Computed values

With HSE12s, we obtain for Ge2Pt (Fm-3m, cubic) (remark: without LO-TO splitting) a highest-frequency Γ mode without LO–TO splitting of 178 cm-1.

With r²SCAN, we obtain for Cu3Sn (P63/mmc, hexagonal) ((0001) biaxial strain, ε = +2%) (remark: without LO-TO splitting) a highest-frequency Γ mode without LO–TO splitting of 226 cm-1.

Calculations on NbRu2 (I4/mmm, tetragonal) with PET-OMat-S (machine-learned potential) (remark: without LO-TO splitting) yield a highest-frequency Γ mode without LO–TO splitting of 238 cm-1.

Calculations on Ca2MgN2 (C2/m, monoclinic) ((001) biaxial strain, ε = +1%) with HSE06 (remark: without LO-TO splitting) yield a highest-frequency Γ mode without LO–TO splitting of 576 cm-1.

With r²SCAN, we obtain for InGa4As5 (R3m) (remark: without LO-TO splitting) a highest-frequency Γ mode without LO–TO splitting of 275 cm-1.

With MACE-MPA-0 (machine-learned potential), we obtain for As4CuWZn2 (I-42m, tetragonal) (remark: without LO-TO splitting) a highest-frequency Γ mode without LO–TO splitting of 240 cm-1.

Calculations on Ga3LaPd (I4mm, tetragonal) with PBEsol (remark: without LO-TO splitting) yield a highest-frequency Γ mode without LO–TO splitting of 224 cm-1.

With r²SCAN, we obtain for Cu6O8Si (F-43m, cubic) (remark: without LO-TO splitting) a highest-frequency Γ mode without LO–TO splitting of 870 cm-1.